Computed values

- ordered W0.8Mo0.2S1.2Te0.8, phosphorus substituting for sulfur (P(S)) (site 2 of 6) in a sheet, 1-in-18 replacement: HISS calculated widest DOS gap near the Fermi level EF 1.240 eV, calculated HOMO-LUMO gap 0.590 eV, net magnetic moment of the simulation cell (spin only) 1 Bohr magnetons, largest atomic spin magnetic moment 0.180 Bohr magnetons
- ScGa3Al2N6 (space group P-4m2, No. 115): DFT-LDA calculated widest DOS gap near the Fermi level EF 2.368 eV, calculated HOMO-LUMO gap 2.368 eV
- ScGa2Al3N6 (space group P3m1, No. 156), oxygen substituting for nitrogen (O(N)) (site 4 of 6), 1-in-18 replacement: r2SCAN+rVV10 calculated widest DOS gap near the Fermi level EF 2.780 eV, calculated HOMO-LUMO gap 0.000 eV
- GaAl5As5Sb (space group P3m1, No. 156), neutral aluminum-on-gallium antisite defect (Al(Ga)), 48 atoms per supercell: HSE06 hybrid DFT calculated widest DOS gap near the Fermi level EF 1.101 eV, calculated HOMO-LUMO gap 1.101 eV
- Y2CS (space group R-3m, No. 166): HSE06 hybrid DFT calculated widest DOS gap near the Fermi level EF 0.440 eV, calculated HOMO-LUMO gap 0.440 eV
- chalcopyrite CuGaTe2 (space group I-42d), Mo substituting for Cu, 1 in 16: N12 calculated widest DOS gap near the Fermi level EF 0.260 eV, calculated HOMO-LUMO gap 0.000 eV [experimental value: undoped CuGaTe2 (chalcopyrite, I-42d): band gap = 1.2 eV (300 K)]
- Ag3SbSe3 (space group R-3, No. 148): DFT-LDA calculated widest DOS gap near the Fermi level EF 0.406 eV, calculated HOMO-LUMO gap 0.406 eV
- lead squarate (PbC4O4) (space group I41/amd, No. 141): mBEEF calculated widest DOS gap near the Fermi level EF 3.620 eV, calculated HOMO-LUMO gap 3.620 eV
- 1T-titanium disulfide, arsenic substituting for titanium (As(Ti)), 1-in-9 replacement: r2SCAN-L calculated widest DOS gap near the Fermi level EF 0.353 eV, calculated HOMO-LUMO gap 0.000 eV [experimental value: undoped TiS2 (1T, P-3m1): band gap = 0.17 eV]
- calcium metagermanate perovskite (space group Pnma, No. 62), zinc substituting for calcium (Zn(Ca)), dopant: Zn, 25%: r2SCANh calculated widest DOS gap near the Fermi level EF 3.792 eV, calculated HOMO-LUMO gap 3.792 eV
- CaAgAsO4 (space group I-4, No. 82), neutral silver-on-arsenic antisite defect (Ag(As)), 28 atoms per supercell: r2SCAN meta-GGA calculated widest DOS gap near the Fermi level EF 1.450 eV, calculated HOMO-LUMO gap 0.518 eV
- Pb6Sn2Se2AsTe5 (space group Cm, No. 8), well-separated dopants: r2SCAN meta-GGA calculated widest DOS gap near the Fermi level EF 0.546 eV, calculated HOMO-LUMO gap 0.000 eV
- chalcopyrite zinc silicon phosphide: HSE06 hybrid DFT calculated widest DOS gap near the Fermi level EF 2.007 eV, calculated HOMO-LUMO gap 2.007 eV [experimental value: band gap = 2.07 eV (chalcopyrite, 298 K, pseudodirect, possibly indirect)]
- YSc4In2N7 (space group C2/m, No. 12), lutetium substituting for scandium (Lu(Sc)) (site 1 of 2), dopant: Lu, 12.5%: rev-vdW-DF2 calculated widest DOS gap near the Fermi level EF 0.859 eV, calculated HOMO-LUMO gap 0.859 eV
- CaIn2As2O7 (space group R32, No. 155), iridium substituting for arsenic (Ir(As)), 1-in-6 replacement: DD-RSH-CAM+SOC calculated widest DOS gap near the Fermi level EF 4.963 eV, calculated HOMO-LUMO gap 4.963 eV
- Sr2Bi2O5 (space group P21/c), neutral Bi vacancy, 36-atom cell: WC calculated widest DOS gap near the Fermi level EF 1.553 eV, calculated HOMO-LUMO gap 0.190 eV
- ordered Ga0.75Al0.25BN2 (space group Pm, No. 6): r2SCAN+D3(BJ) calculated widest DOS gap near the Fermi level EF 0.948 eV, calculated HOMO-LUMO gap 0.948 eV
- AlOCl, sheet: HISS calculated widest DOS gap near the Fermi level EF 6.683 eV, calculated HOMO-LUMO gap 6.683 eV
- Rb2Mn3S4 (space group C2/m, No. 12): r2SCANh (remark: not the ground state) calculated widest DOS gap near the Fermi level EF 2.066 eV, calculated HOMO-LUMO gap 2.066 eV, largest atomic spin magnetic moment 4.423 Bohr magnetons
- wurtzite AlN (space group P63mc), Sb substituting for Al, 1 in 36: N12 calculated widest DOS gap near the Fermi level EF 2.195 eV, calculated HOMO-LUMO gap 2.195 eV [experimental value: undoped AlN (wurtzite, P63mc): band gap = 6.2 eV (298 K)]
- SrIn2SnO6 (space group R3), Ga substituting for Sn, 1 in 4: r2SCAN+D3(BJ) calculated widest DOS gap near the Fermi level EF 2.029 eV, calculated HOMO-LUMO gap 0.071 eV
- SrCaSb (space group I4/mmm, No. 139), tin substituting for antimony (Sn(Sb)), 1-in-10 replacement: HSE06 hybrid DFT calculated widest DOS gap near the Fermi level EF 0.472 eV, calculated HOMO-LUMO gap 0.000 eV, net magnetic moment of the simulation cell (spin only) 1 Bohr magnetons, largest atomic spin magnetic moment 0.030 Bohr magnetons
- Ga4Al2N5P (space group R3, No. 146): HSE06 hybrid DFT calculated widest DOS gap near the Fermi level EF 3.035 eV, calculated HOMO-LUMO gap 3.035 eV
- thallium tetracyanoborate (TlBC4N4) (space group C2/c, No. 15), phosphorus substituting for carbon (P(C)), 1-in-16 replacement: DD-RSH-CAM calculated widest DOS gap near the Fermi level EF 4.469 eV, calculated HOMO-LUMO gap 4.469 eV, net magnetic moment of the simulation cell (spin only) 1 Bohr magnetons, largest atomic spin magnetic moment 0.518 Bohr magnetons
- potassium tritelluride (K2Te3) (space group Pnma, No. 62): HSE06 hybrid DFT calculated widest DOS gap near the Fermi level EF 1.298 eV, calculated HOMO-LUMO gap 1.298 eV
- TiSn3S5Se3 (space group Pm, No. 6), zirconium substituting for titanium (Zr(Ti)), 1-in-4 replacement: M06-SX calculated widest DOS gap near the Fermi level EF 0.667 eV, calculated HOMO-LUMO gap 0.667 eV
- Mg6TiO8 (space group Fm-3m, No. 225): DFT-LDA calculated widest DOS gap near the Fermi level EF 3.618 eV, calculated HOMO-LUMO gap 3.618 eV
- CaSc4NiO8 (space group R3m), neutral Ca vacancy, 56-atom cell: DFT (PBEsol) calculated widest DOS gap near the Fermi level EF 0.277 eV, calculated HOMO-LUMO gap 0.025 eV
- Cd5HgSe3Te3 (space group P3m1), neutral Se vacancy (site 2 of 3), 36-atom cell: rSCAN calculated widest DOS gap near the Fermi level EF 0.280 eV, calculated HOMO-LUMO gap 0.280 eV
- Hg2Zn6S5Se3 (space group R3m): HSE06 hybrid DFT calculated widest DOS gap near the Fermi level EF 0.800 eV, calculated HOMO-LUMO gap 0.800 eV
- GeSi2 (space group P63/mmc, No. 194), antimony substituting for germanium (Sb(Ge)), 1-in-12 replacement: HSE06 hybrid DFT calculated widest DOS gap near the Fermi level EF 0.614 eV, calculated HOMO-LUMO gap 0.000 eV
- Cd2BiAsO6 (space group Cmc21, No. 36): r2SCAN0+SOC calculated widest DOS gap near the Fermi level EF 4.728 eV, calculated HOMO-LUMO gap 4.728 eV